r2SCAN+rVV10//rev-vdW-DF2 run on cyclo[CCH(O)CHCHCHCH]* + O* → cyclo[CCH(O)CCHCHCH]* + OH* on Mo(111) (remark: the same calculation in rev-vdW-DF2 missed its lab check) finished: activation barrier from the separately adsorbed reactants = 1.66 eV
rev-vdW-DF2 run on reaction TiCl4* + SiH3* → TiCl3* + SiH3Cl* on Si-terminated C49-TiSi2(021) (axes a < c < b) (remark: this method missed its lab check; a lower minimum lies just before the saddle; DFT didn't follow the whole path) finished: activation barrier from the separately adsorbed reactants = 0.73 eV
rev-vdW-DF2 run on reaction Rh(MeCp)* + O* → Rh* + cyclo[C(CH3)(O)CHCHCHCH]* on Rh(211) (remark: this method missed its lab check; the saddle is only one stage's, and another may be higher; a much lower path may exist; DFT didn't follow the whole path) finished: activation barrier from the separately adsorbed reactants = 2.15 eV
r2SCAN+rVV10//rev-vdW-DF2 run on reaction MoO₂Br₂* + SiI₃* → MoO₂Br* + SiBrI₃* on the Si-terminated tetragonal MoSi₂(112) surface (remark: the same calculation in rev-vdW-DF2 missed its lab check; further bonds break past the saddle) finished: activation barrier from the separately adsorbed reactants = 0.59 eV
optB88-vdW//rev-vdW-DF2 run on reaction dmbd* + O* → CH3C(CH)C(CH2)CH3* + OH* on Ru(10-15), dmbd: 2,3-dimethylbutadiene (remark: the same calculation in rev-vdW-DF2 missed its lab check) finished: activation barrier from the separately adsorbed reactants = 1.95 eV
r2SCAN+rVV10//rev-vdW-DF2 run on Langmuir–Hinshelwood reaction between MoNCl₃* and H* giving MoNCl₂* and HCl* on Mo/N-terminated beta-Mo₂N(001) (remark: the same calculation in rev-vdW-DF2 missed its lab check; the program warned about an electronic state; only an estimate, as no saddle converged) finished: activation barrier from the separately adsorbed reactants = 2.37 eV
optB88-vdW//rev-vdW-DF2 run on CH₃C(N)CHO* + O* → CH₃C(N)CO* + OH* step on the (111) surface of Cu (remark: the same calculation in rev-vdW-DF2 missed its lab check) finished: activation barrier from the separately adsorbed reactants = 1.19 eV
optB88-vdW//rev-vdW-DF2 run on reaction of adsorbed Ti(CH₃)F₃ with adsorbed H to give adsorbed TiF₃ and adsorbed CH₄ on Al-terminated γ-TiAl(110) (remark: the same calculation in rev-vdW-DF2 missed its lab check; a much lower path may exist) finished: activation barrier from the separately adsorbed reactants = 1.37 eV
optB88-vdW//rev-vdW-DF2 run on Ir(CH₂CHCH₂)₃* + O* → Ir(CH₂CHCH₂)₂* + CH₂CH(CH₂)O* step on the (211) surface of Ir (remark: the same calculation in rev-vdW-DF2 missed its lab check; the path may rise further; a much lower path may exist; only an estimate, as no saddle converged; further bonds break past the saddle) finished: activation barrier from the separately adsorbed reactants = 5.37 eV
optB88-vdW//rev-vdW-DF2 run on reaction Pt(acac)* + H* → Pt* + Hacac* on Si-terminated PtSi(011) (axes b < a < c), Hacac: acetylacetone (enol), acac: acetylacetonate (remark: the same calculation in rev-vdW-DF2 missed its lab check; the barrier may be far too high, as the path may not begin at the reactant's lowest pose) finished: activation barrier from the separately adsorbed reactants = 2.02 eV
rev-vdW-DF2 run on N(CH₃)₂* + O* → CH₃NCH₂* + OH* step on the (110) surface of W (remark: this method missed its lab check) finished: activation barrier from the separately adsorbed reactants = 1.31 eV
optB88-vdW//rev-vdW-DF2 run on Al(CH₃)₃I + TiI₃ → Al(CH₃)₂I + Ti(CH₃)I₃ reaction with all species adsorbed on Al-terminated Al₃Ti(110) (remark: the same calculation in rev-vdW-DF2 missed its lab check; only an estimate, as no saddle converged) finished: activation barrier from the separately adsorbed reactants = 0.48 eV